Calculations on chlorine loss from adsorbed SiCl3CH3 (SiCl3CH3* → SiCl2CH3* + Cl*) on the Ni/Si-terminated NiSi(010) slab with bulk axes b < a < c with optB88-vdW//rev-vdW-DF2 (remark: the same calculation in rev-vdW-DF2 missed its lab check) yield a transition-state energy relative to the adsorbed reactant of 0.87 eV and an Ea,app (from the gas-phase reactant) of 0.34 eV.
With RPBE//rev-vdW-DF2, we obtain for the reaction CH2CHCH2* → CH2CHCH* + H* on Pt(111) a transition-state energy relative to the adsorbed reactant of 0.98 eV.
Calculations on the reaction RhCl(PF3)2* → RhCl(PF3)* + PF3* on Rh(111) precovered with 12.7 H per nm² (1.57 nm² cell) with rev-vdW-DF2 (remark: this method missed its lab check on clean surfaces' barriers; the barrier may be too high, as the path starts above the reactants' lowest state) yield a transition-state energy relative to the adsorbed reactant of 0.63 eV, an Ea,app (from the gas-phase reactant) of -2.31 eV and a ΔEa,app (covered − clean), with gas-phase reference states of 0.89 eV.
Calculations on the reaction Ni(acac)2* → Ni(CH3C(O)CHC(CH2)O)(acac)* + H* on Al-terminated NiAl(100) (acac: acetylacetonate) with r2SCAN+rVV10//rev-vdW-DF2 (remark: the same calculation in rev-vdW-DF2 missed its lab check) yield a transition-state energy relative to the adsorbed reactant of 0.96 eV and an Ea,app (from the gas-phase reactant) of -6.07 eV.
With RPBE//rev-vdW-DF2, we obtain for the reaction CH3NH2* → CH2NH2* + H* on Mo/Si-terminated tetragonal MoSi2(110) a transition-state energy relative to the adsorbed reactant of 1.63 eV and an Ea,app (from the gas-phase reactant) of 0.93 eV.
Calculations on the reaction Ru(C6H6)(chd)* → Ru(cyclo[CCHCHCHCHCH])(chd)* + H* on Al-terminated RuAl(100) precovered with 4.3 C2H5 per nm² (1.61 nm² cell, chd: 1,3-cyclohexadiene) with optB88-vdW//rev-vdW-DF2 (remark: the same calculation in rev-vdW-DF2 missed its lab check on clean surfaces' barriers; the barrier may be too high, as the path starts above the reactants' lowest state; the barrier may be too low, as DFT didn't follow the whole path) yield a transition-state energy relative to the adsorbed reactant of 1.65 eV, an Ea,app (from the gas-phase reactant) of 0.91 eV and a ΔEa,app (covered − clean), with gas-phase reference states of 0.99 eV.
Calculations on the reaction Cu(iPr-amd)* → Cu* + iPr-amd* on Al-terminated θ-CuAl2(001) precovered with 1.1 iPr-amd per nm² (1.83 nm² cell, iPr-amd: N,N'-diisopropylacetamidinate) with optB88-vdW//rev-vdW-DF2 (remark: the same calculation in rev-vdW-DF2 missed its lab check on clean surfaces' barriers; the barrier may be too high, as the path starts above the reactants' lowest state; the saddle has no imaginary mode on a rigid slab; the surface itself rearranges; the layer rearranges into a higher form than its reference, and a lower one may exist) yield a transition-state energy relative to the adsorbed reactant of 1.01 eV, an Ea,app (from the gas-phase reactant) of -3.66 eV and a ΔEa,app (covered − clean), with gas-phase reference states of 0.20 eV.
Calculations on I stripping from SiIOC(CH3)(CHC(CH3)(O))* to SiOC(CH3)(CHC(CH3)(O))* + I* on ScSi(010) with Sc/Si termination (axes c < a < b) with optB88-vdW//rev-vdW-DF2 (remark: the same calculation in rev-vdW-DF2 missed its lab check) yield a transition-state energy relative to the adsorbed reactant of 0.06 eV.
With optB88-vdW//rev-vdW-DF2, we obtain for surface decomposition of CH3NHCH2CH2N(CH3)CH3* to CH3N(CH3)CH2CH2NCH3* + H* on the Al termination of Ni2Al3(10-11) (remark: the same calculation in rev-vdW-DF2 missed its lab check) a transition-state energy relative to the adsorbed reactant of 0.65 eV and an Ea,app (from the gas-phase reactant) of -1.30 eV.
With RPBE//rev-vdW-DF2, we obtain for the reaction HF* → F* + H* on Si-terminated MnP-type RhSi(011) (axes b < a < c) precovered with 10.1 F per nm² (lateral cell area: 1.58 nm²) (remark: the surface itself rearranges; the layer rearranges into a lower form than its reference; the layer has a lower arrangement that the search missed; counts from the reactant's rearranged layer; the top may be too high, as its layer is in a higher form than the reactant's; may include a further rebuilding of the surface) a transition-state energy relative to the adsorbed reactant of 0.50 eV.
Calculations on the step H2O* → OH* + H* on DMPD-precovered Ru(0001) (1.3 DMPD/nm²) (1.59 nm² cell, dmpd: 2,4-dimethylpentadienyl) with RPBE//rev-vdW-DF2 yield a transition-state energy relative to the adsorbed reactant of 0.75 eV and a reverse activation barrier from the separately adsorbed products of 0.97 eV.
Calculations on the reaction SiH3Cl* → SiH2Cl* + H* on Ni-terminated δ-Ni2Si(100) (axes b < a < c) precovered with 5.7 CO per nm² (1.05 nm² cell) with RPBE//rev-vdW-DF2 (remark: the layer rearranges into a higher form than its reference, and a lower one may exist; it may split as it lands; the top lies below the separated reactants or products) yield a transition-state energy relative to the adsorbed reactant of 0.06 eV.
Calculations on CH3CH(CH2)CH3* → CH3C(CH2)CH3* + H* on Al/Cu-terminated η2-CuAl(001) (axes b < c < a) with r2SCAN+rVV10//rev-vdW-DF2 (remark: the same calculation in rev-vdW-DF2 missed its lab check; the barrier may be too low, as DFT didn't follow the whole path) yield a transition-state energy relative to the adsorbed reactant of 1.03 eV.
With optB88-vdW//rev-vdW-DF2, we obtain for the reaction Pt(CH3)3(Cp)* → Pt(CH3)3* + (Cp)* on Si-terminated PtSi(011) (axes b < a < c) precovered with 5.7 Cl per nm² (lateral cell area: 1.58 nm²) (remark: the same calculation in rev-vdW-DF2 missed its lab check on clean surfaces' barriers; the surface itself rearranges; the layer rearranges into a higher form than its reference, and a lower one may exist; DFT didn't follow the whole path) a transition-state energy relative to the adsorbed reactant of 0.96 eV and an Ea,app (from the gas-phase reactant) of 0.36 eV.
Calculations on the reaction IrCl(CO)* → IrCl* + CO* on Si-terminated IrSi(011) (axes b < a < c) precovered with 2.5 Cl per nm² (1.57 nm² cell) with r2SCAN+rVV10//rev-vdW-DF2 (remark: the same calculation in rev-vdW-DF2 missed its lab check on clean surfaces' barriers; an adsorbed state may be short-lived) yield a transition-state energy relative to the adsorbed reactant of 1.15 eV.
Calculations on the reaction CH3C* → CH2C* + H* on Ir(100) with rev-vdW-DF2 (remark: this method missed its lab check) yield a transition-state energy relative to the adsorbed reactant of 0.80 eV.
With rev-vdW-DF2, we obtain for the reaction CH3C(C)CH3* → CH3C(C)CH2* + H* on Al-terminated D023-ZrAl3(110) (remark: this method missed its lab check) a transition-state energy relative to the adsorbed reactant of 1.28 eV.
With optB88-vdW//rev-vdW-DF2, we obtain for the reaction Mo((CH3)3CN)2Cl2* → Mo((CH3)3CN)2Cl* + Cl* on Mo(110) precovered with 2.3 (CH3)3CN per nm² (lateral cell area: 1.75 nm²) (remark: the same calculation in rev-vdW-DF2 missed its lab check on clean surfaces' barriers; it may split as it lands; the saddle has no imaginary mode on a rigid slab) a transition-state energy relative to the adsorbed reactant of 0.11 eV.
With RPBE//rev-vdW-DF2, we obtain for the elementary step SiIOCH3* → CH3O* + SiI* over silicon-terminated ZrSi2(021) indexed with c < a < b a transition-state energy relative to the adsorbed reactant of 0.81 eV.
With RPBE//rev-vdW-DF2, we obtain for SiH3N(CH3)2* → SiH2N(CH3)2* + H*, Co/Si-terminated CoSi(100), 0.6 iPr-dad nm⁻² precoverage (1.56 nm² cell, iPr-dad: 1,4-diisopropyl-1,4-diazabutadiene) (remark: it may split as it lands; the top lies below the separated reactants or products) a transition-state energy relative to the adsorbed reactant of -0.20 eV.
Calculations on the reaction Hf(N(CH3)2)(NH2)(Cp)* → Hf(N(CH3)2)Cp(NH)* + H* on Hf/N-terminated HfN(100) with RPBE//rev-vdW-DF2 (remark: the barrier may be too low, as DFT didn't follow the whole path) yield a transition-state energy relative to the adsorbed reactant of 0.81 eV.
With rev-vdW-DF2, we obtain for SiCl4(ads) → SiCl3(ads) + Cl(ads) over F-precovered (12.3 per nm²) Ru/Si-terminated RuSi(110) of the CsCl type (lateral cell area: 0.97 nm²) (remark: this method missed its lab check on clean surfaces' barriers; the surface itself rearranges; the layer rearranges into a lower form than its reference; an adsorbed state may be short-lived; the layer has a lower arrangement that the search missed; counts from the reactant's rearranged layer; the top may be too high, as its layer is in a higher form than the reactant's; may include a further rebuilding of the surface; only an estimate, as no saddle converged; DFT didn't follow the whole path) a transition-state energy relative to the adsorbed reactant of 3.31 eV.
With optB88-vdW//rev-vdW-DF2, we obtain for the reaction Ti(N(CH3)2)2Cl2* → Ti(CH3NCH2)(N(CH3)2)Cl2* + H* on Al-terminated γ-TiAl(110) precovered with 7.3 Cl per nm² (lateral cell area: 1.37 nm²) (remark: the same calculation in rev-vdW-DF2 missed its lab check on clean surfaces' barriers; the surface itself rearranges; the layer rearranges into a lower form than its reference; the layer has a lower arrangement that the search missed; the barrier may be too high, as the path starts above the reactants' lowest state; counts from the reactant's rearranged layer; the top may be too high, as its layer is in a higher form than the reactant's; the search may have missed a lower arrangement of the layer; may include a further rebuilding of the surface; the layer is metastable; the barrier may be too low, as DFT didn't follow the whole path) a transition-state energy relative to the adsorbed reactant of 1.13 eV.
Calculations on the reaction TaCl* → Ta* + Cl* on Si-terminated TaSi2(10-12) precovered with 5.2 Cl per nm² (lateral cell area: 1.53 nm²) with RPBE//rev-vdW-DF2 (remark: the layer rearranges into a higher form than its reference, and a lower one may exist; the barrier may be too high, as the path starts above the reactants' lowest state; the saddle has no imaginary mode on a rigid slab; the surface itself rearranges; the barrier may be too low, as DFT didn't follow the whole path) yield a transition-state energy relative to the adsorbed reactant of 3.90 eV.
Calculations on surface decomposition of SiHF2* to SiHF* + F* on the Si termination of Mo5Si3(110) with optB88-vdW//rev-vdW-DF2 (remark: the same calculation in rev-vdW-DF2 missed its lab check) yield a transition-state energy relative to the adsorbed reactant of 1.08 eV.
With r2SCAN+rVV10//rev-vdW-DF2, we obtain for CH3CH(CH2)NCCH3* → CH3C(CH2)NCCH3* + H* on Co/Si-terminated CoSi2(110) (remark: the same calculation in rev-vdW-DF2 missed its lab check) a transition-state energy relative to the adsorbed reactant of 0.96 eV.
With r2SCAN+rVV10//rev-vdW-DF2, we obtain for bond scission in SiBr2* yielding SiBr* + Br* on Si-terminated HfSi(210) (axes chosen so that b < c < a) (remark: the same calculation in rev-vdW-DF2 missed its lab check) a transition-state energy relative to the adsorbed reactant of 0.15 eV and an Ea,app (from the gas-phase reactant) of -2.93 eV.
Calculations on the elementary step WO2Cl2* → WO2Cl* + Cl* on the Si termination of tetragonal WSi2(112) at 18.5 nm⁻² W precoverage (lateral cell area: 1.24 nm²) with optB88-vdW//rev-vdW-DF2 (remark: the same calculation in rev-vdW-DF2 missed its lab check on clean surfaces' barriers; the surface itself rearranges; an adsorbed state may be short-lived; it may split as it lands; the layer is metastable) yield a transition-state energy relative to the adsorbed reactant of 0.36 eV.
With optB88-vdW//rev-vdW-DF2, we obtain for the splitting of adsorbed CHOH into adsorbed HCO and one hydrogen adatom on the nitrogen-terminated (10-11) plane of epsilon-phase TaN (remark: the same calculation in rev-vdW-DF2 missed its lab check) a transition-state energy relative to the adsorbed reactant of 0.53 eV.